trinickel silicide (space group Pm$\bar{3}$m), off-center substitutional O at the Si site / r²SCAN / relaxation volume V$_{rel}$ calculated with a supercell of 216 lattice sites: 2.6 Å^3 / minimum interatomic distance between the defect atom and Ni: 1.92 Å / displacement of the O defect atom from its site center: 0.88 Å / Bader charge of the O defect atom: -0.97 e
Mo (space group Im-3m), Sb on Mo's site / RPBE (remark: the same calculation in PBEsol missed its lab check) / relaxation volume: 4.1 Å^3 / rate of change of formation energy with (110) in-plane biaxial tensile strain: -70 meV/% / strain derivative of the defect formation energy under uniaxial tension along [100]: -31 meV/%
InGaZnO4 (space group P2/m), Ga on Zn's site next to Li on Zn's site, with its cations ordered, in its lowest form at each charge / r²SCAN (remark: not checked against measurements) / Ω$_{rel}$ at q = 0: -4.4 Å^3 / formation energy sensitivity to equibiaxial tensile strain in the (001) plane for the defect with charge 0, ∂E$_{form}$/∂ε: 33 meV/% / dE_f/dε (uniaxial stress ∥ [100], tensile ε > 0, q = 0): 13 meV/%
4H-silicon carbide (space group P6$_3$mc), iridium replacing silicon ($\mathrm{Ir_{Si}}$), most stable geometry for each charge state / DD-r2SCAN (remark: not checked against measurements) / relaxation volume in charge state -1 with the Fermi level at the valence band maximum: 7.0 Å^3 / relaxation volume at charge -1, Fermi level at the bottom of the conduction band: 6.6 Å^3 / dΔE_f/dε for (001) in-plane biaxial strain (positive in tension), q = -1, ε$_F$ = 0 at the VBM: -124 meV/% / strain derivative of the defect formation energy for uniaxial stress along [100] (tensile strain positive), charge state -1, E$_F$ at the VBM, minimum over defect orientations: -67 meV/% / max. dE_f/dε over orientations (uniaxial stress ∥ [100], tensile ε > 0, q = -1, E$_F$ = E$_{VBM}$): -41 meV/%
theta-tantalum nitride (space group P$\bar{6}$m2), rhodium replacing tantalum ($\mathrm{Rh_{Ta}}$) / r²SCAN (remark: a doubtful electronic state; not checked against measurements) / relaxation volume: 0.5 Å^3 / rate of change of formation energy with (001) in-plane biaxial tensile strain: -40 meV/% / strain derivative of the defect formation energy under uniaxial tension along [100]: -14 meV/%
C54 titanium disilicide, rhenium replacing titanium ($\mathrm{Re_{Ti}}$) / PBEsol (remark: not checked against measurements) / relaxation volume: -5.2 Å^3 / rate of change of formation energy with (001) in-plane biaxial tensile strain: 82 meV/% / strain derivative of the defect formation energy under uniaxial tension along [100]: 38 meV/%
MnP-type nickel monosilicide (space group Pnma), complex of tungsten replacing nickel and a nickel-site vacancy ($\mathrm{W_{Ni}}$–$\mathrm{V_{Ni}}$), at the energy minimum of the migration path / PBEsol (remark: a rival form or path lies close; not checked against measurements) / relaxation volume: 4.4 Å^3
α-gallium nitride, mercury replacing gallium ($\mathrm{Hg_{Ga}}$), most stable geometry for each charge state / r²SCAN (remark: not checked against measurements) / Ω$_{rel}$ at q = 0: 9.7 Å^3 / formation energy sensitivity to equibiaxial tensile strain in the (001) plane for the defect with charge 0, ∂E$_{form}$/∂ε: -143 meV/% / rate of change of the formation energy with uniaxial-stress tensile strain along [100], q = 0, lowest value over orientations: -82 meV/% / maximum ∂E$_{form}$/∂ε over orientations, uniaxial tension along [100] with lateral relaxation, charge state 0: -32 meV/%
Ni3Al (space group Pm-3m), F migration by the interstitial mechanism, at the highest saddle for diffusion in three dimensions, F next to 2 Al and 4 Ni / r²SCAN (remark: run without spin, though r2SCAN would give the crystal moments; rough, from a coarse k-mesh) / relaxation volume: 12.7 Å^3
tantalum (space group Im$\bar{3}$m), complex of a substitutional copper atom and a monovacancy ($\mathrm{Cu_{Ta}}$–$\mathrm{V_{Ta}}$), at the energy minimum of the migration path / RPBE (remark: the same calculation in PBEsol missed its lab check) / relaxation volume: -13.8 Å^3
rutile SnO2 (space group P42/mnm), interstitial In, in the lowest form on its migration path / PBEsol (remark: a rival form or path lies close; not checked against measurements) / relaxation volume in charge state +3 with the Fermi level at the valence band maximum: 17.3 Å^3 / relaxation volume at charge +3, Fermi level at the bottom of the conduction band: 43.1 Å^3
diamond cubic silicon, complex of a substitutional tellurium atom and a monovacancy ($\mathrm{Te_{Si}}$–$\mathrm{V_{Si}}$), at the energy minimum of the migration path / PBEsol (remark: the same calculation in r2SCAN missed its lab check) / Ω$_{rel}$ at q = 0: -8.9 Å^3
hcp Co (space group P63/mmc), Zn on Co's site / RPBE (remark: this method missed its lab check) / relaxation volume: 2.3 Å^3 / rate of change of formation energy with (001) in-plane biaxial tensile strain: -35 meV/% / strain derivative of the defect formation energy under uniaxial tension along [100]: -10 meV/%
fcc platinum, complex of a substitutional tungsten atom and a monovacancy ($\mathrm{W_{Pt}}$–$\mathrm{V_{Pt}}$), at the energy minimum of the migration path / RPBE (remark: the same calculation in PBEsol missed its lab check) / relaxation volume: -7.2 Å^3
PtAl2 (space group Fm-3m), interstitial O / r²SCAN / relaxation volume V$_{rel}$ calculated with a supercell of 192 lattice sites: 11.4 Å^3 / minimum interatomic distance between the defect atom and Al: 1.73 Å / Bader charge of the O defect atom: -1.56 e
Cu2O (space group Pn-3m), interstitial Na, in the lowest form on its migration path / r²SCAN (remark: not checked against measurements) / relaxation volume in charge state +1 with the Fermi level at the valence band maximum: 0.1 Å^3 / relaxation volume at charge +1, Fermi level at the bottom of the conduction band: 3.0 Å^3
tetragonal germania, complex of nitrogen replacing oxygen and an oxygen-site vacancy ($\mathrm{N_{O}}$–$\mathrm{V_{O}}$), most stable geometry for each charge state / HSE06 (remark: not checked against measurements) / relaxation volume in charge state +1 with the Fermi level at the valence band maximum: 3.8 Å^3 / relaxation volume at charge +1, Fermi level at the bottom of the conduction band: 12.3 Å^3 / dΔE_f/dε for (001) in-plane biaxial strain (positive in tension), q = +1, ε$_F$ = 0 at the VBM: -68 meV/% / first derivative of the defect formation energy with respect to tensile strain, [100] uniaxial stress, q = +1, Fermi level pinned at the top of the valence band: -19 meV/%
carbon (space group Fd$\bar{3}$m), substitutional aluminum atom ($\mathrm{Al_{C}}$), most stable geometry for each charge state / HSE06 / relaxation volume in charge state -1 with the Fermi level at the valence band maximum: 10.1 Å^3 / relaxation volume at charge -1, Fermi level at the bottom of the conduction band: 9.3 Å^3 / dΔE_f/dε for (001) in-plane biaxial strain (positive in tension), q = -1, ε$_F$ = 0 at the VBM: -523 meV/% / first derivative of the defect formation energy with respect to tensile strain, [110] uniaxial stress, q = -1, Fermi level pinned at the top of the valence band: -259 meV/%
alpha-quartz silica (space group P3$_2$21), platinum replacing silicon ($\mathrm{Pt_{Si}}$), most stable geometry for each charge state / HSE06 (remark: the spin is unsure; not checked against measurements) / relaxation volume in charge state +1 with the Fermi level at the valence band maximum: -2.7 Å^3 / relaxation volume at charge +1, Fermi level at the bottom of the conduction band: 14.2 Å^3
cobalt disilicide (space group Fm$\bar{3}$m), gallium interstitial ($\mathrm{Ga_{i}}$) / r²SCAN / relaxation volume V$_{rel}$ calculated with a supercell of 192 lattice sites: 11.0 Å^3 / minimum interatomic distance between the defect atom and Si: 2.50 Å / Bader charge of the Ga defect atom: 0.62 e
B1 zirconium nitride, helium interstitial ($\mathrm{He_{i}}$), at the energy minimum of the migration path / r²SCAN (remark: not checked against measurements) / relaxation volume: 5.1 Å^3
diamond-cubic Ge (space group Fd-3m), N on Ge's site next to interstitial O, in its lowest form at each charge / HSE06 / relaxation volume in charge state -1 with the Fermi level at the valence band maximum: -6.9 Å^3 / relaxation volume at charge -1, Fermi level at the bottom of the conduction band: -15.1 Å^3 / biaxial strain coefficient of the defect formation energy ((001) plane, tensile positive), lowest value over all orientations, charge state -1, Fermi energy at the valence-band edge: 37 meV/% / upper bound over defect orientations of the formation energy change per unit tensile biaxial strain in the (001) plane, charge -1, Fermi level at VBM: 45 meV/% / strain derivative of the defect formation energy for uniaxial stress along [110] (tensile strain positive), charge state -1, E$_F$ at the VBM, minimum over defect orientations: -90 meV/% / max. dE_f/dε over orientations (uniaxial stress ∥ [110], tensile ε > 0, q = -1, E$_F$ = E$_{VBM}$): 127 meV/%
B2 RuAl (space group Pm-3m), Fe on Ru's site / r²SCAN (remark: not checked against measurements) / relaxation volume: 0.4 Å^3 / site-projected magnetic moment at the solute, μ$_{solute}$: 2.8 Bohr magnetons / difference in total spin moment between the defective and perfect supercells, M(defect) − M(perfect): 1.0 Bohr magnetons / rate of change of formation energy with (001) in-plane biaxial tensile strain: -6 meV/% / strain derivative of the defect formation energy under uniaxial tension along [100]: -2 meV/%
o-hafnia (space group Pca2$_1$), complex of carbon replacing oxygen and the hydrogen interstitial ($\mathrm{C_{O}}$–$\mathrm{H_{i}}$), most stable geometry for each charge state / DD-r2SCAN (remark: not checked against measurements) / relaxation volume in charge state -1 with the Fermi level at the valence band maximum: 7.4 Å^3 / relaxation volume at charge -1, Fermi level at the bottom of the conduction band: 5.6 Å^3 / dΔE_f/dε for (001) in-plane biaxial strain (positive in tension), q = -1, ε$_F$ = 0 at the VBM: -116 meV/% / first derivative of the defect formation energy with respect to tensile strain, [100] uniaxial stress, q = -1, Fermi level pinned at the top of the valence band: -28 meV/%